At the r2SCAN+SOC level, a V(Ag)× center (4-fold site) in Ag₅InF₈ [I-4] (28-atom simulation cell) (remark: doubtful) shows a total spin moment per cell of 0.033 μ_B and a maximum local spin moment of 0.014 μ_B.

According to r2SCAN+rVV10, a Mn(Se) center (3-fold site) in Bi₂Se₃O₁₀ [C2/c] (1/6 substitution) has a total spin moment per cell of 3 μ_B and a maximum local spin moment of 2.713 μ_B.

At the DFT-LDA level, a Pb(Sb) center in RbLi₂SbBr₆ [R-3] (1/4 substitution) (remark: doubtful) shows a total spin moment per cell of 0.496 μ_B and a maximum local spin moment of 0.079 μ_B.

According to r²SCAN, a P(O) center (site 4 of 4) in post-titanite CaGe₂O₅ (1/20 substitution) has a total spin moment per cell of 1 μ_B and a maximum local spin moment of 0.425 μ_B.

At the vdW-DF-C09 level, a V(Ti)× center (site 2 of 2) in Ti₃GeO₈ [Cmmm] (24-atom simulation cell) (remark: doubtful: the moment doesn't fit the electron count, so bands are partly filled on this k-mesh) shows a total spin moment per cell of 3.454 μ_B and a maximum local spin moment of 0.803 μ_B.

According to r2SCAN+D3(BJ), a V(I)× center (site 2 of 2) in silver monoiodide [P6₃mc] (32-atom simulation cell) (remark: doubtful: the moment doesn't fit the electron count, so bands are partly filled on this k-mesh) has a total spin moment per cell of 0.778 μ_B and a maximum local spin moment of 0.083 μ_B.

According to HSE, As substituting for Te (site 1 of 2) in CdZn3S2Te2 [P3m1] (1 in 8) (remark: doubtful) has a total spin moment per cell of 0.000 μ_B and a maximum local spin moment of 0.000 μ_B.

At the r²SCAN level, an As(Se) center (site 5 of 6) in ordered Mg₀.₅Cd₀.₅Se [P3m1] (1/24 substitution) (remark: doubtful: the moment doesn't fit the electron count, so bands are partly filled on this k-mesh) shows a total spin moment per cell of 0.850 μ_B and a maximum local spin moment of 0.381 μ_B.